DFT results

At the HSE06+D3 level, a sheet of Hf2Se3Te (Pm) (1 layer) shows a cleaving energy of 0.24 J m⁻².

At the rVV10 level, a free-standing 2D crystal of GaSe2 (P-1, No. 2) (2 monolayers) shows a cleaving energy of 0.39 J m⁻².

According to rVV10, a sheet of TaSn2Se6 (C2/m) (2 layers) (remark: doubtful: the cells may differ in a second way, such as a distortion that only some of them made, so their differences needn't come from the stated change) has a cleaving energy of 0.37 J m⁻².

According to rVV10, a free-standing 2D crystal of CuC2NH2Br (P-1, No. 2) (2 monolayers) has a cleaving energy of 0.33 J m⁻².

At the HSE06+D3 level, a sheet of Sb4STe5 (Cm) (1 layer) shows a cleaving energy of 0.25 J m⁻².

At the r²SCAN+D3(BJ) level, a free-standing 2D crystal of InSe3Y (P3m1, No. 156) (2 monolayers) shows a cleaving energy of 0.49 J m⁻².

According to r²SCAN+D3(BJ), a free-standing 2D crystal of BrF6HgP (P1, No. 1) (1-layer slab) has a cleaving energy of 0.35 J m⁻².

According to rVV10, a free-standing 2D crystal of Se2V (P6_3/mmc, No. 194) (2 monolayers) has a cleaving energy of 0.48 J m⁻².